DFT results

Calculations on NbCoB₂ (Pnma, orthorhombic) with HSE06 yield a density of states within about 0.4 eV of the Fermi energy of 0.301 states/eV per atom.
Calculations on a two-dimensional structure of nickel chloride (P6₃mc, hexagonal) (1-layer-thick film) with HISS (remark: doubtful) yield an average electron effective mass of 1.35 m_e.
With HSE06, we obtain for a (1 0 1)-oriented CuSn₄ surface (P4/nbm, tetragonal) (4.3 Å thin film) a density of states within about 0.2 eV of the Fermi energy of 0.349 states/eV per atom.
With r²SCAN+SOC, we obtain for a neutral Au-on-Zn antisite defect in Y₄Au₃Zn (P4/mmm, tetragonal) (pure-element reservoirs, 32-atom supercell) (remark: doubtful: it includes the strain energy of another functional's geometry) a ΔE_f of -1.00 eV.
With PBEsol, we obtain for a neutral Al vacancy (site 1 of 3) in Al6PAs5 (P-4m2) (48-atom cell, from the pure elements) (remark: doubtful: the cells may differ in a second way, such as a distortion that only some of them made, so their differences needn't come from the stated change) a ΔE_f of 4.35 eV.
With SCAN+rVV10, we obtain for a Br dopant on a S site in vysotskite (palladium sulfide) (substitution level 1/16) (remark: doubtful: it includes the strain energy of another functional's geometry) a substitutional energy of 0.93 eV.
With r2SCAN, we obtain for MgZn₃Ge₂Si₂O₁₂ (P1, triclinic) a calculated density of 4.548 g/cm3, a mean nearest-neighbour distance of 1.744 Å, a cell parameter a of 5.266 Å, a b-axis lattice constant of 6.694 Å, a lattice parameter c of 6.721 Å and a mean interatomic distance between magnesium and its 6 nearest neighbouring atoms of 2.103 Å.
With r2SCAN, we obtain for a Br dopant on an O site (6-fold site) in BaMg₂O₃ (Immm, orthorhombic) (dopant: Br, 16.7%) a cell parameter a of 3.639 Å, a b-axis lattice constant of 4.453 Å, a lattice parameter c of 11.43 Å, an average distance from the dopant site to its 2 nearest neighbors of 2.559 Å and a change in average atomic volume of 16.70 %.
In the lab, ZrSe2 (P-3m1) shows a density of 5.47 g/cm³. Calculations on zirconium diselenide (R-3m, rhombohedral) with HSE06+D3 yield a cell parameter a of 3.776 Å, a lattice parameter c of 19.46 Å, a calculated density of 5.166 g/cm3, a mean nearest-neighbour distance of 2.683 Å and an avg. interlayer spacing of 6.486 Å.
Calculations on Ta substituting for Ti (12-fold site) in Ti6Ga2C (P4/mmm) (1 in 24) with HISS yield a density of states within about 0.4 eV of the Fermi energy of 0.604 states/eV per atom.
With r²SCAN+SOC, we obtain for a Ga dopant on a Hg site (site 6 of 7) in Hg₇Se₃Te₄ (Cm, monoclinic) (substitution level 1/21) (remark: doubtful: it includes the strain energy of another functional's geometry) a substitutional energy of -0.17 eV.
Calculations on LiMgRh₈Zn₂Ga₄ (I4/mmm, tetragonal) with PET-OMAD-S (machine-learned potential) yield a v_t (polycrystal) of 2.927 km/s and an elastic-constant Debye temperature T_D of 411.4 K.
Calculations on a (0 1 0)-oriented Mg₆InGa₅ surface (C2/m, monoclinic) (12.9 Å thin film) with LDA yield a computed bandgap energy of 0.00 eV.
With PBEsol, we obtain for the (110) surface of Cs2TiF6 (Fm-3m) (12.7 Å film) a VBM depth below vacuum of 8.25 eV.
With HSE06, we obtain for a thin film exposing the (010) face of Mg₂PtAg₃O₆ (film thickness ca. 14 Å, Miller–Bravais indices {11-20} in the hexagonal parent, Ca substitution at the outermost Mg positions) a work function of 4.17 eV.
Calculations on a neutral vacant Be site (site 1 of 2) in C14 Be₂W (P6₃/mmc, hexagonal) (36-atom cell, W-rich growth conditions) with PBEsol yield a ΔE_f of 2.49 eV.
Calculations on a neutral Au-on-Sb antisite defect in SrAu₄Sb (F-43m, cubic) (simulation box of 24 atoms) with r2SCAN yield a mean outward relaxation of the nearest neighbours around the defect of -0.045 Å and a max. displacement of host atoms of 0.064 Å.
Calculations on ScPt₂Si (Cmcm, orthorhombic) with mBEEF (remark: doubtful: it includes the strain energy of another functional's geometry) yield a heat of formation of -1.25 eV/atom.
With vdW-DF, we obtain for HfTiV2Mo8 (Pmm2) a computed bandgap energy of 0.00 eV.
With PBEsol, we obtain for a neutral Ca-on-Zn antisite defect in Ca₂Rh₃Zn (R-3m, rhombohedral) (pure-element reservoirs, 24-atom supercell) a ΔE_f of 1.68 eV.
Calculations on a neutral Li interstitial in GaGe₂Sb (I-42d, tetragonal) (simulation box of 32 atoms) with r²SCAN+SOC yield a density of states within about 0.4 eV of the Fermi energy of 0.203 states/eV per atom.
With HSE06, we obtain for a (1 0 0)-oriented CrPtNi₃ surface (C2/m, monoclinic) (12.7 Å thin film) a density of states within about 0.2 eV of the Fermi energy of 0.709 states/eV per atom.
Experiment gives MnWO4 (P2/c) an ordered moment of 4.42 μB (for Mn). With HSEsol, we obtain for hübnerite (manganese tungstate) a computed largest E_g near the Fermi energy of 2.563 eV, a computed highest occupied to lowest unoccupied eigenvalue gap of 2.563 eV and a maximum local spin moment of 4.547 μB.
Calculations on ZnCdHg₄S₂Se₄ (Cm, monoclinic) with Stillinger-Weber (force field) yield a v_t (polycrystal) of 1.835 km/s and an elastic-constant Debye temperature T_D of 206.3 K.